Compound; Case; Functional; Remark; Result
V_Ga close to the interface of Al2O3 on the Ga-terminated (001) face of GaAs; distance into GaAs from interface 1 of 0.1 Å, interface 1 being the upper (001) face of GaAs with cation termination, against Al2O3, neighbours 2 As + 3 O; TASK; "one site in one model; a metastable level in HSE06; includes a wider rearrangement of the stack; not converged with the cell's size; the same calculation in HSE06 missed its lab check"; "transition level above valence band of GaAs (0/-1) 0.03 eV; transition level above valence band of GaAs (-1/-2) 0.67 eV; transition level above valence band of GaAs (-2/-3) 0.44 eV"
an O vacancy near the interface of HfO2 on Ga-terminated GaAs(001); 1.1 Å into the amorphous HfO2 from interface 2, the lower cation-terminated (001) face of GaAs against HfO2, at a site bonded to 1 Ga + 2 Hf; TASK; "one site in one model; one charge is only metastable; includes a wider rearrangement of the stack; the defect moves or rebonds away from this site; not converged with the cell's size; a lower structure may be missing; the same calculation in HSE06 missed its lab check"; "transition level above valence band of GaAs (+2/+1) 3.70 eV; transition level above valence band of GaAs (+2/0) 1.94 eV"
missing arsenic atom near the interface of Al0.25Ga0.75As coherently grown on GaAs(001); d = 6.4 Å from interface 1 into GaAs, NN: 4 Ga; DFT (r2SCAN); "one site in one model; the same calculation in HSE06 missed its lab check"; transition level above valence band of GaAs (+1/-1) 0.45 eV